Calculated properties

When Ag₁₆Cd₈RhSi₇O₃₂ (P1, No. 1) is calculated with r2SCAN (remark: the magnetic order is undecided), the net magnetization is 0.0 Bohr magnetons per atom. When Hf₂Zr₂N₃ (001) (C2/m, No. 12) is calculated with r2SCAN (remark: on (001), next to Hf and Zr), the energy of dissociatively adsorbed H₂O with adjacent fragments, using the r²SCAN functional is -4.00 eV. We ran r²SCANh on NaAg15Ga16Te8S24 (P1) and found that its calculated E_g (with SOC) is 2.01 eV, its crystal density is 5.00 g/cm³ and its energy above the lowest-energy combination of other phases is 28 meV atom⁻¹. When Bi16Ti15RuO56 (P-1) is calculated with r2SCAN (remark: the magnetic order is undecided), the largest atom-resolved magnetic moment is 1.13 μ_B and the magnetization is 0.02 T. When Hg₂CdZnS₄ (001) (I4̄2m, No. 121) is calculated with r²SCAN+rVV10, the electron affinity at the semilocal level is 4.88 eV and the semilocal IP is 5.68 eV. When MgCd₃(CO₃)₄ (R3̄, No. 148) is calculated with derived from HSE06, and from the study of self-trapping (r²SCAN+rVV10, with the carrier's self-interaction removed), with any spin-orbit correction, the calculated E_g (incl. any SOC shift) − STH level depth is 3.73 eV. We ran r2SCAN on W3Si4 (I4/mmm) and found that its elongation of the Wulff polyhedron is 1.08, its flatness of the minimum-surface-energy crystal shape is 1, its largest {hkl} Wulff area fraction is 28 %, its area-averaged γ of the equilibrium crystal shape (ECS) is 2.57 J m⁻², its 5 nm particle formation energy is 0.006 eV/atom and its equilibrium morphology sphericity is 0.96. We ran RPBE on Cu₆Sn₅ (112) (C2/c, No. 15) and found that its RPBE ΔE_ads(*C) is 3.69 eV. We ran r²SCAN+U on Cs2CoSiO4 (I-4) and found that its net magnetization is 0.0 Bohr magnetons per atom. When Y₁₃Co₂ (P1̄, No. 2) is calculated with r2SCAN, the crystal density is 4.61 g/cm³, the energy above the lowest-energy combination of other phases is 57 meV atom⁻¹, the crystal binding energy relative to isolated atoms is 4.17 eV/atom and the total density of states (TDOS) at E_F is 1.02 per eV per atom. When Th(NO₃)₂(OH)₂·2H₂O (C2/c, No. 15) is calculated with HSE06, the minimum direct CB1–CB2 splitting near the CBM (HSE06, up to 5 eV) is 0.17 eV. When the (01-12) surface of alpha-GaPO4 (P3121) is calculated with r²SCAN+rVV10, the electron affinity at the semilocal level is 3.10 eV and the semilocal IP is 8.46 eV. We ran r2SCAN on a neutral vacancy on the N sublattice (VN) in Hf₃ZrN₄ (P6₃/mmc, No. 194) and found that its total magnetic moment difference (cell with one vacancy minus perfect cell) is 0.00 μ_B. We ran r²SCAN+rVV10 on MgCdZn₂S₄ (I4̄2m, No. 121) and found that its calculated lowest direct bandgap is 2.60 eV. We ran r2SCAN on Sn at infinite dilution in TiNbC₂ (R3̄m, No. 166) and found that its enthalpy of solution of Sn is 4.43 eV, its solution enthalpy ΔH_sol of Sn at the solid solubility limit is 4.43 eV and its Sn solute misfit volume ΔV is 3.5 Å³. When MgNi₂Pt₉ (P4/mmm, No. 123) is calculated with r2SCAN, the volume is 15 Å³/atom.